{"compound": "KPb2LuSi2O8", "space_group": "C2/c", "method": "a learned potential, on a structure that the potential relaxed and DFT didn't", "MLIP-relaxed volume (no DFT relaxation) [Å³ per atom]": 14.07, "MLIP formation energy (MLIP-relaxed structure, no DFT relaxation) [eV per atom]": -2.669, "energy relative to competing phases from a machine-learning potential, on a geometry optimized with the potential but not with DFT [meV per atom]": 29}